SrSn4As5 [R-3m] was studied in DFT-r2SCAN, where its net magnetic moment μ equals 0.0 μB/atom.
Within r2SCAN+rVV10, half-Heusler ZrRhSb is found to have a static k value of 21.
calcite-type aluminum orthoborate [R-3c, rhombohedral] was studied in r2SCAN+rVV10, where its formation energy per atom equals -3.0 eV/atom.
Within DD-RSH-CAM with spin-orbit coupling, tetragonal LiAg2IBr2 [I-4m2, tetragonal] is found to have a computed band gap of 4.2 eV.
trigonal LuZnCCl [P-3m1, trigonal] was studied in r2SCAN+D4, where its mean atomic volume equals 17 Å³/atom.
Within r2SCAN+D4, SiPCl [Pmn21] is found to have a net magnetic moment μ of 0.0 μB/atom.
hexagonal Sm2OSF2 [P63/m, hexagonal] (temperature: 300) was studied in Boltzmann equation in r2SCAN, where its BTE-calculated mean phonon thermal conductivity κph at room temperature using the r²SCAN functional equals 3.87 W/m·K, its lattice thermal conductivity along the least conductive direction at room temperature (r2SCAN) equals 2.36 W/m·K, its r2SCAN anisotropy ratio (max/min) of the lattice thermal conductivity κL at room temperature equals 2.9, its mean phonon Γ/ω (r2SCAN, 300 K) equals 1.7 % and its coherence fraction κC/(κP + κC) at room temperature from r2SCAN BTE calculations equals 10 %.
orthorhombic calcium phosphide [Pnma, orthorhombic] (start: r²SCAN) was studied in GW (G0W0 from r2SCAN), where its computed band gap equals 1.9 eV.